Relaxed structures from a DFT study of NiAl (Pm-3m); under a constant hydrostatic pressure of 4 GPa, in shear on (110) along [001]

They can include metastable forms, forms that only their symmetry keeps from distorting, and reference structures, such as a clean host or a free molecule. Many lattices were held, and may come from another functional.

The crystal (NiAl), relaxed in r2SCAN with its shear strain held at 1.4% and its other strains free, under a hydrostatic pressure of 4 GPa:
{"group": "C2/m", "cell": {"a": 4.018, "b": 4.016, "c": 2.84, "beta": 90.8}, "sites": [["Al", "2d", 0, 0.5, 0.5], ["Ni", "2a", 0, 0, 0]]}

The crystal (NiAl), relaxed in r2SCAN with its shear strain held at 3.5% and its other strains free, under a hydrostatic pressure of 4 GPa:
{"group": "C2/m", "cell": {"a": 4.028, "b": 4.017, "c": 2.836, "beta": 92.0}, "sites": [["Al", "2d", 0, 0.5, 0.5], ["Ni", "2a", 0, 0, 0]]}

The crystal (NiAl), relaxed in r2SCAN with its shear strain held at 7% and its other strains free, under a hydrostatic pressure of 4 GPa:
{"group": "C2/m", "cell": {"a": 4.063, "b": 4.021, "c": 2.822, "beta": 93.97}, "sites": [["Al", "2d", 0, 0.5, 0.5], ["Ni", "2a", 0, 0, 0]]}

The crystal (NiAl), relaxed in r2SCAN with its shear strain held at 10.5% and its other strains free, under a hydrostatic pressure of 4 GPa:
{"group": "C2/m", "cell": {"a": 4.115, "b": 4.027, "c": 2.802, "beta": 95.88}, "sites": [["Al", "2d", 0, 0.5, 0.5], ["Ni", "2a", 0, 0, 0]]}

The crystal (NiAl), relaxed in r2SCAN with its shear strain held at 14% and its other strains free, under a hydrostatic pressure of 4 GPa:
{"group": "C2/m", "cell": {"a": 4.182, "b": 4.032, "c": 2.781, "beta": 97.73}, "sites": [["Al", "2d", 0, 0.5, 0.5], ["Ni", "2a", 0, 0, 0]]}

The crystal (NiAl), relaxed in r2SCAN with its shear strain held at 17.5% and its other strains free, under a hydrostatic pressure of 4 GPa:
{"group": "C2/m", "cell": {"a": 4.264, "b": 4.039, "c": 2.755, "beta": 99.49}, "sites": [["Al", "2d", 0, 0.5, 0.5], ["Ni", "2a", 0, 0, 0]]}

The crystal (NiAl), relaxed in r2SCAN with its shear strain held at 21% and its other strains free, under a hydrostatic pressure of 4 GPa:
{"group": "C2/m", "cell": {"a": 4.349, "b": 4.044, "c": 2.734, "beta": 101.18}, "sites": [["Al", "2d", 0, 0.5, 0.5], ["Ni", "2a", 0, 0, 0]]}

The crystal (NiAl), relaxed in r2SCAN with its shear strain held at 28% and its other strains free, under a hydrostatic pressure of 4 GPa:
{"group": "C2/m", "cell": {"a": 4.534, "b": 4.057, "c": 2.693, "beta": 104.36}, "sites": [["Al", "2d", 0, 0.5, 0.5], ["Ni", "2a", 0, 0, 0]]}

The crystal (NiAl), relaxed in r2SCAN with its shear strain held at 31.5% and its other strains free, under a hydrostatic pressure of 4 GPa:
{"group": "C2/m", "cell": {"a": 4.631, "b": 4.065, "c": 2.673, "beta": 105.86}, "sites": [["Al", "2d", 0, 0.5, 0.5], ["Ni", "2a", 0, 0, 0]]}

The crystal (NiAl), relaxed in r2SCAN with its shear strain held at 24.5% and its other strains free, under a hydrostatic pressure of 4 GPa:
{"group": "C2/m", "cell": {"a": 4.44, "b": 4.049, "c": 2.714, "beta": 102.81}, "sites": [["Al", "2d", 0, 0.5, 0.5], ["Ni", "2a", 0, 0, 0]]}

The crystal (NiAl), relaxed in PBEsol with its shear strain held at 1.4% and its other strains free, under a hydrostatic pressure of 4 GPa:
{"group": "C2/m", "cell": {"a": 4.023, "b": 4.021, "c": 2.843, "beta": 90.8}, "sites": [["Al", "2d", 0, 0.5, 0.5], ["Ni", "2a", 0, 0, 0]]}

The crystal (NiAl), relaxed in PBEsol with its shear strain held at 3.5% and its other strains free, under a hydrostatic pressure of 4 GPa:
{"group": "C2/m", "cell": {"a": 4.033, "b": 4.021, "c": 2.838, "beta": 92.0}, "sites": [["Al", "2d", 0, 0.5, 0.5], ["Ni", "2a", 0, 0, 0]]}

The crystal (NiAl), relaxed in PBEsol with its shear strain held at 7% and its other strains free, under a hydrostatic pressure of 4 GPa:
{"group": "C2/m", "cell": {"a": 4.068, "b": 4.026, "c": 2.824, "beta": 93.97}, "sites": [["Al", "2d", 0, 0.5, 0.5], ["Ni", "2a", 0, 0, 0]]}

The crystal (NiAl), relaxed in PBEsol with its shear strain held at 10.5% and its other strains free, under a hydrostatic pressure of 4 GPa:
{"group": "C2/m", "cell": {"a": 4.123, "b": 4.031, "c": 2.803, "beta": 95.88}, "sites": [["Al", "2d", 0, 0.5, 0.5], ["Ni", "2a", 0, 0, 0]]}

The crystal (NiAl), relaxed in PBEsol with its shear strain held at 14% and its other strains free, under a hydrostatic pressure of 4 GPa:
{"group": "C2/m", "cell": {"a": 4.191, "b": 4.035, "c": 2.783, "beta": 97.72}, "sites": [["Al", "2d", 0, 0.5, 0.5], ["Ni", "2a", 0, 0, 0]]}

The crystal (NiAl), relaxed in PBEsol with its shear strain held at 17.5% and its other strains free, under a hydrostatic pressure of 4 GPa:
{"group": "C2/m", "cell": {"a": 4.271, "b": 4.04, "c": 2.759, "beta": 99.48}, "sites": [["Al", "2d", 0, 0.5, 0.5], ["Ni", "2a", 0, 0, 0]]}

The crystal (NiAl), relaxed in PBEsol with its shear strain held at 21% and its other strains free, under a hydrostatic pressure of 4 GPa:
{"group": "C2/m", "cell": {"a": 4.358, "b": 4.043, "c": 2.739, "beta": 101.17}, "sites": [["Al", "2d", 0, 0.5, 0.5], ["Ni", "2a", 0, 0, 0]]}

The crystal (NiAl), relaxed in PBEsol with its shear strain held at 28% and its other strains free, under a hydrostatic pressure of 4 GPa:
{"group": "C2/m", "cell": {"a": 4.545, "b": 4.052, "c": 2.7, "beta": 104.34}, "sites": [["Al", "2d", 0, 0.5, 0.5], ["Ni", "2a", 0, 0, 0]]}

The crystal (NiAl), relaxed in PBEsol with its shear strain held at 31.5% and its other strains free, under a hydrostatic pressure of 4 GPa:
{"group": "C2/m", "cell": {"a": 4.641, "b": 4.061, "c": 2.68, "beta": 105.84}, "sites": [["Al", "2d", 0, 0.5, 0.5], ["Ni", "2a", 0, 0, 0]]}

The crystal (NiAl), relaxed in PBEsol with its shear strain held at 24.5% and its other strains free, under a hydrostatic pressure of 4 GPa:
{"group": "C2/m", "cell": {"a": 4.449, "b": 4.047, "c": 2.718, "beta": 102.79}, "sites": [["Al", "2d", 0, 0.5, 0.5], ["Ni", "2a", 0, 0, 0]]}

The crystal (NiAl), relaxed in RPBE with its shear strain held at 1.4% and its other strains free, under a hydrostatic pressure of 4 GPa:
{"group": "C2/m", "cell": {"a": 4.091, "b": 4.089, "c": 2.891, "beta": 90.8}, "sites": [["Al", "2d", 0, 0.5, 0.5], ["Ni", "2a", 0, 0, 0]]}

The crystal (NiAl), relaxed in RPBE with its shear strain held at 3.5% and its other strains free, under a hydrostatic pressure of 4 GPa:
{"group": "C2/m", "cell": {"a": 4.102, "b": 4.09, "c": 2.886, "beta": 92.0}, "sites": [["Al", "2d", 0, 0.5, 0.5], ["Ni", "2a", 0, 0, 0]]}

The crystal (NiAl), relaxed in RPBE with its shear strain held at 7% and its other strains free, under a hydrostatic pressure of 4 GPa:
{"group": "C2/m", "cell": {"a": 4.137, "b": 4.092, "c": 2.873, "beta": 93.97}, "sites": [["Al", "2d", 0, 0.5, 0.5], ["Ni", "2a", 0, 0, 0]]}

The crystal (NiAl), relaxed in RPBE with its shear strain held at 10.5% and its other strains free, under a hydrostatic pressure of 4 GPa:
{"group": "C2/m", "cell": {"a": 4.194, "b": 4.1, "c": 2.851, "beta": 95.88}, "sites": [["Al", "2d", 0, 0.5, 0.5], ["Ni", "2a", 0, 0, 0]]}

The crystal (NiAl), relaxed in RPBE with its shear strain held at 14% and its other strains free, under a hydrostatic pressure of 4 GPa:
{"group": "C2/m", "cell": {"a": 4.263, "b": 4.104, "c": 2.83, "beta": 97.72}, "sites": [["Al", "2d", 0, 0.5, 0.5], ["Ni", "2a", 0, 0, 0]]}

The crystal (NiAl), relaxed in RPBE with its shear strain held at 17.5% and its other strains free, under a hydrostatic pressure of 4 GPa:
{"group": "C2/m", "cell": {"a": 4.346, "b": 4.109, "c": 2.807, "beta": 99.48}, "sites": [["Al", "2d", 0, 0.5, 0.5], ["Ni", "2a", 0, 0, 0]]}

The crystal (NiAl), relaxed in RPBE with its shear strain held at 21% and its other strains free, under a hydrostatic pressure of 4 GPa:
{"group": "C2/m", "cell": {"a": 4.436, "b": 4.112, "c": 2.785, "beta": 101.16}, "sites": [["Al", "2d", 0, 0.5, 0.5], ["Ni", "2a", 0, 0, 0]]}

The crystal (NiAl), relaxed in RPBE with its shear strain held at 28% and its other strains free, under a hydrostatic pressure of 4 GPa:
{"group": "C2/m", "cell": {"a": 4.628, "b": 4.121, "c": 2.747, "beta": 104.32}, "sites": [["Al", "2d", 0, 0.5, 0.5], ["Ni", "2a", 0, 0, 0]]}

The crystal (NiAl), relaxed in RPBE with its shear strain held at 24.5% and its other strains free, under a hydrostatic pressure of 4 GPa:
{"group": "C2/m", "cell": {"a": 4.53, "b": 4.116, "c": 2.765, "beta": 102.78}, "sites": [["Al", "2d", 0, 0.5, 0.5], ["Ni", "2a", 0, 0, 0]]}
